According to DFT (r2SCAN), Zn$_{2}$MgLaSi$_{2}$ [P$\bar{3}$m1] has a wavelength of the reflectance dip of 520 nm and a minimum reflectance of the dip of 49 %.